Calculated properties

[HSE] monoclinic Mn2Ag2AsS6 (#12) (remark: not the ground state): D(E) averaged from about 0.4 eV below to about 0.4 eV above EF = 0.201 states/eV per atom, spin polarization ratio near the Fermi energy = 98.42 %, largest on-site spin moment = 3.537 Bohr magnetons
[v2-sregTM] La2MnGaO6 (R-3): D(E) averaged from about 0.4 eV below to about 0.4 eV above EF = 0.178 states/eV per atom, spin polarization ratio near the Fermi energy = 99.71 %, largest on-site spin moment = 3.587 Bohr magnetons
[MGGAC] Ba2Nb5O9 (P4/mmm): D(E) averaged from about 0.4 eV below to about 0.4 eV above EF = 0.174 states/eV per atom
[r²SCAN] VIrRh2 (P4/mmm), neutral V vacancy, 32-atom cell: D(E) averaged from about 0.4 eV below to about 0.4 eV above EF = 0.757 states/eV per atom
[HSE] trigonal Sn2Pt3S3Se7 (#156), chromium substitutional on tin (Cr_Sn) (next to 6 Se), site fraction 1/6: D(E) averaged from about 0.4 eV below to about 0.4 eV above EF = 0.126 states/eV per atom, spin polarization ratio near the Fermi energy = 9.04 %, total spin moment ms of the cell = 2.84 Bohr magnetons, largest on-site spin moment = 3.114 Bohr magnetons
[HSE12s] A15 V3Ir: D(E) averaged from about 0.4 eV below to about 0.4 eV above EF = 0.413 states/eV per atom
[HSE12] orthorhombic MnAl2 (#70), neutral vacant aluminum site (Va_Al), supercell size: 24 atoms: D(E) averaged from about 0.4 eV below to about 0.4 eV above EF = 0.383 states/eV per atom, spin polarization ratio near the Fermi energy = -36.75 %, total spin moment ms of the cell = 25.97 Bohr magnetons, largest on-site spin moment = 3.877 Bohr magnetons
[HSE] tetragonal SrYGa4 (#119): D(E) averaged from about 0.4 eV below to about 0.4 eV above EF = 0.448 states/eV per atom
[HSE] Hf2PdAl3 (P63/mmc): D(E) averaged from about 0.4 eV below to about 0.4 eV above EF = 0.600 states/eV per atom
[GGA-PBEsol] tetragonal Y2Pt2Sn (#127), silver substitutional on platinum (Ag_Pt), site fraction 1/12: D(E) averaged from about 0.4 eV below to about 0.4 eV above EF = 0.511 states/eV per atom
[MS0] tetragonal TaW (#129): D(E) averaged from about 0.4 eV below to about 0.4 eV above EF = 0.649 states/eV per atom
[r²SCAN] PtPd2Ni5Si4 (Pm), Ga substituting for Si (next to 5 Ni, 2 Pd and 2 Pt), 1 in 8: D(E) averaged from about 0.4 eV below to about 0.4 eV above EF = 0.276 states/eV per atom
[GGA-PBEsol] Sc3ZrGa12 (P4/mmm), Nb substituting for Sc (site 2 of 2), 1 in 6: D(E) averaged from about 0.4 eV below to about 0.4 eV above EF = 0.383 states/eV per atom
[GGA-PBEsol] cubic Ti4P3 (#220), neutral titanium interstitial (Ti_i), supercell size: 28 atoms: D(E) averaged from about 0.4 eV below to about 0.4 eV above EF = 0.657 states/eV per atom
[r2SCAN+SOC] tetragonal Hf2Cu2GeSiBi2 (#115): D(E) averaged from about 0.4 eV below to about 0.4 eV above EF = 0.239 states/eV per atom
[HSE] rhombohedral Ti2NbMo3N6 (#146), tungsten substitutional on titanium (W_Ti) (site 1 of 2), site fraction 1/8: D(E) averaged from about 0.4 eV below to about 0.4 eV above EF = 0.286 states/eV per atom
[HISS] ScPdGa (P-6m2), neutral Sc-on-Ga antisite, 36-atom cell: D(E) averaged from about 0.4 eV below to about 0.4 eV above EF = 0.382 states/eV per atom
[PBEsol+U] tetragonal SrCuO2, gold substitutional on copper (Au_Cu), site fraction 1/8: D(E) averaged from about 0.4 eV below to about 0.4 eV above EF = 0.185 states/eV per atom
[GAM] monoclinic Ta2PdNiSi4 (#6): D(E) averaged from about 0.4 eV below to about 0.4 eV above EF = 0.423 states/eV per atom
[HSE] tetragonal CaMnAsH (#129): D(E) averaged from about 0.4 eV below to about 0.4 eV above EF = 0.162 states/eV per atom, spin polarization ratio near the Fermi energy = -0.78 %, largest on-site spin moment = 4.393 Bohr magnetons
[r²SCAN] D022 TaAl3 (I4/mmm), Sb substituting for Ta, 1 in 9: D(E) averaged from about 0.4 eV below to about 0.4 eV above EF = 0.303 states/eV per atom
[GGA-PBEsol] MgY2Ag5 (I4/mmm), La substituting for Y, 1 in 8: D(E) averaged from about 0.4 eV below to about 0.4 eV above EF = 0.577 states/eV per atom
[GGA-PBEsol] η2-AlCu (#12), tin substitutional on copper (Sn_Cu) (site 3 of 3), site fraction 1/15: D(E) averaged from about 0.4 eV below to about 0.4 eV above EF = 0.255 states/eV per atom
[GGA-PBEsol] tetragonal TaNbRu4Rh2 (#123): D(E) averaged from about 0.4 eV below to about 0.4 eV above EF = 0.934 states/eV per atom